Formula	Symmetry	Case	Theory	Result
RhMnSe4	P2/m	sheet, 2 layers	MS0	electronic density of states near the Fermi level (within about 0.2 eV) 0.460 states/eV per atom; spin polarization around the Fermi energy 0.07 %; maximum atom-resolved spin moment 3.124 μB
B11 TiAu	P4/nmm	(100) surface, 5.0 Å film	r2SCAN+SOC	electronic density of states near the Fermi level (within about 0.2 eV) 1.367 states/eV per atom
Ti3Sb(101)	I4/mcm	slab thickness = 9.3 Å	r2SCAN+SOC	electronic density of states near the Fermi level (within about 0.2 eV) 0.971 states/eV per atom
ScSe(11-20)	P-6m2	slab thickness = 16.3 Å	rMS-RPBEl	electronic density of states near the Fermi level (within about 0.2 eV) 0.943 states/eV per atom
CaBaSb(101)	P4/nmm	slab thickness = 12.9 Å	vdW-DF2	electronic density of states near the Fermi level (within about 0.2 eV) 1.019 states/eV per atom
Ti3AuAl2	Cmmm	(010) surface, 11.7 Å film	BLYP	electronic density of states near the Fermi level (within about 0.2 eV) 1.256 states/eV per atom
RhIr2(110)	P4/mmm	slab thickness = 7.6 Å	r2SCAN	electronic density of states near the Fermi level (within about 0.2 eV) 1.517 states/eV per atom
GaZn3La4(11-20)	R-3m	slab thickness = 7.8 Å	PBEsol	electronic density of states near the Fermi level (within about 0.2 eV) 0.827 states/eV per atom